Calculated properties

With r2SCAN+U, we obtain for KMo3O6(PO4)2 (P21/m) an average net Bader charge per K atom of 0.91 e, an average net Bader charge per Mo atom of 2.81 e, an average net Bader charge per P atom of 3.91 e and an average net Bader charge per O atom of -1.23 e.
Calculations on tantalum vanadium oxide (TaV2O6) (Amm2) with r2SCAN+U shifted to the HSE06 gap yield a static index of refraction (electronic only) of 2.70, an electronic contribution to the dielectric constant of 7.31, a RI at 589 nm of 2.45, a double refraction at long wavelengths of 0.237, a Δn at 589 nm of 0.699 and a direct absorption onset at α = 1 μm⁻¹ of 1.58 eV.
Calculations on the Hf-Nb-Ga compound HfNb2Ga2 (P4/mbm) with r2SCAN yield an elastic modulus c11 of 307 GPa, an elastic modulus c12 of 74.0 GPa, an elastic modulus c13 of 107 GPa, an elastic modulus c33 of 256 GPa, an elastic modulus c44 of 125 GPa and an elastic modulus c66 of 100 GPa.
With r2SCAN, we obtain for the Y-Pd-Ga compound Y3Pd12Ga (P4/mmm) an average net Bader charge per Y atom of 1.73 e, an average net Bader charge per Pd atom of -0.49 e and an average net Bader charge per Ga atom of 0.67 e.